Formula & Space group & Method & Atomic volume [A^3/atom] \\
\hline
Cs2Hf2O5 & C2/m & r2SCAN & 20.3 \\
LaAgZn2 & Cmcm & r2SCAN & 20.9 \\
Ba2ZnGe3 & P63/mmc & r2SCAN & 27.8 \\
Ca2MgCu3Ga4 & P-4m2 & r2SCAN & 18.4 \\
Mg30NiCrO32 & P4/mmm & r2SCAN+U & 9.3 \\
Cu2Te3 & R-3m & r2SCAN+rVV10 & 22.1 \\
ScZrRu & Cmcm & r2SCAN & 19.1 \\
CaFe2Si2B & P4/mmm & r2SCAN & 13.8 \\